{"formula": "silicon", "case": "native silicon interstitial (Si_i), charge -1, spin 1/2, about C2v symmetry, nucleus: Si with 4 Si at 2.35 to 2.36 Å, 6.72 Å from the atom with the most spin, mean of 4 alike", "xc": "r2SCAN on HSE06 geometries", "remark": "probably depends on the cell's size; sensitive to the k-mesh", "net spin on the atom (in its Voronoi cell) [electrons]": 0.005}
{"formula": "4H-silicon carbide", "case": "nitrogen–arsenic complex (N_i–As_Si), 4H polytype, charge +1, spin 1/2, on the quasi-cubic site of Si, about C1 symmetry, nucleus: Si with 1 N at 1.72 Å and 3 C at 1.84 to 1.91 Å, 2.52 Å from the atom with the most spin, mean of 2 alike", "xc": "r2SCAN on HSE06 geometries", "net spin on the atom (in its Voronoi cell) [electrons]": 0.024}
{"formula": "monoclinic hafnia", "sg": "P21/c, monoclinic", "case": "tantalum in an interstitial position (Ta_i), charge 0, spin 1/2, about C1 symmetry, nucleus: Hf with 7 O at 2.07 to 2.30 Å and 1 Ta at 2.60 Å, 2.6 Å from the atom with the most spin", "xc": "r2SCAN on HSE06 geometries", "net spin on the atom (in its Voronoi cell) [electrons]": 0.080}